Within PBE0-1/3, a Cs(K) center (10-fold site) in K5PdO2Br (space group P4/mmm) (site fraction 1/20) is found to have a calculated maximum gap around the Fermi energy of 2.918 eV and a calculated highest occupied to lowest unoccupied eigenvalue gap of 2.918 eV.
LiBSe2 (space group I-42d) was studied in r2SCAN+D3(BJ) (remark: doubtful: it includes the strain energy of another functional's geometry), where its ΔEf equals -0.67 eV atom⁻¹.
Within HSE06, the (11-20) surface plane of BeZn3Se4 (beryllium zinc selenide) (space group R3m) (d_slab = 9.7 Å) is found to have an avg. NN distance rNN of 2.339 Å, a film thickness (nucleus to nucleus) of 8.430 Å and a smallest interatomic separation of 2.153 Å.
Within r2SCAN, a Ga(Cd) center (site 3 of 3) in Cd3Hg4ZnS8 (cadmium mercury zinc sulfide) (space group Pm) (site fraction 1/6) is found to have a unit cell dimension a of 6.704 Å, a b lattice parameter of 4.116 Å, a unit cell dimension c of 14.40 Å, an average nearest-neighbor distance at the 4-coordinate dopant site of 2.350 Å and a per-atom volume change ΔV/V0 of -0.246 %.
Ba2SrSi3O9 (space group R-3m) was studied in TASK, where its hole effective mass mh* harmonically averaged over directions equals 1.962 m₀.
LuAP (space group Imma) was studied in DSH, where its calculated maximum gap around the Fermi energy equals 7.714 eV and its calculated highest occupied to lowest unoccupied eigenvalue gap equals 7.714 eV.
Within PBEsol, BaSr2RhO5 (barium strontium rhodium oxide) (space group Immm) (remark: doubtful) is found to have a ΔEf of -2.24 eV atom⁻¹.
BeAg2Cl4 (beryllium silver chloride) (space group I-42m) was studied in PBEsol, where its calculated energy band gap equals 2.68 eV.
A slab model of the (100) surface of Ca-Au-Zn compound Ca2Au2Zn (~11 Å thick, indexed on the ordered crystal's axes) was studied in LDA, where its vacuum work function equals 3.04 eV.
Fe substituting for Ru in VRu2Ga (space group Fm-3m) (1 in 16) was studied in HSE06, where its substitution energy E_sub equals 1.93 eV.
Ti4NbMoSi2 (space group Pm) was studied in r2SCAN, where its average DOS within approximately ±0.4 eV of the Fermi level equals 1.161 states/eV per atom and its formation energy referenced to the P-4m2 phases of Nb5MoSi2 and Ti5MoSi2 equals -4.534 meV atom⁻¹.
A neutral Rh(Ti) center in Ti-Nb-Rh compound Ti2NbRh3 (space group P4/mmm) (periodic cell with 24 atoms) was studied in rMS-RPBEl, where its average DOS within approximately ±0.4 eV of the Fermi level equals 0.764 states/eV per atom.